Q: What does r2SCAN give for the Mg_Al-Va_Al associate in w-aluminium nitride (most favourable atomic arrangement for each defect charge) (remark: the spin is unsure; not checked against measurements)?
A: The algebraically smallest eigenvalue of Pij, the elastic dipole tensor, in the 0 charge state (positive if the crystal expands) is 10.6 eV, the second-largest principal component of the elastic dipole tensor for charge state 0 (positive if the defect expands the lattice) is 15.1 eV and the highest principal component of the elastic dipole tensor, P_max (charge state 0, positive for expansion of the host) is 15.2 eV.

Q: What does DD-r2SCAN give for Hg on Hf's site in monoclinic HfO2 in P21/c (in its lowest form at each charge) (remark: the supercell may bias an open shell's anisotropy; not checked against measurements)?
A: The min eig(Pij), elastic dipole tensor, q = -1, EF − E_VBM = 0 (positive for expansion) is 6.6 eV, the intermediate principal component of the defect elastic dipole in charge state -1, Fermi energy at the valence-band maximum, positive for a defect that expands the host is 12.2 eV and the maximum eigenvalue of the elastic dipole tensor Pij for q = -1 and EF = E_VBM (positive = expansive) is 15.2 eV.

Task: estimate the HSE06 result for Cl on C's site in 4H-SiC in P63mc (in its lowest form at each charge) (remark: the spin is unsure; not checked against measurements).
Answer: min eig(Pij), elastic dipole tensor, q = +1, EF − E_VBM = 0 (positive for expansion) 11.6 eV, intermediate principal component of the defect elastic dipole in charge state +1, Fermi energy at the valence-band maximum, positive for a defect that expands the host 17.5 eV and maximum eigenvalue of the elastic dipole tensor Pij for q = +1 and EF = E_VBM (positive = expansive) 22.0 eV

Task: estimate the HSE06 result for the N_O-Va_O associate in alpha-aluminium oxide (in the lowest-lying minimum on its diffusion path) (remark: a rival form or path lies close; not checked against measurements).
Answer: min eig(Pij), elastic dipole tensor, q = +1, EF − E_VBM = 0 (positive for expansion) 0.7 eV, intermediate principal component of the defect elastic dipole in charge state +1, Fermi energy at the valence-band maximum, positive for a defect that expands the host 6.7 eV and maximum eigenvalue of the elastic dipole tensor Pij for q = +1 and EF = E_VBM (positive = expansive) 15.1 eV